First-principles data

With r2SCAN, we obtain for the bismuth aluminum oxide BiAlO₃ (P2₁2₁2₁) an average volume per atom of 14.8 Å³/atom.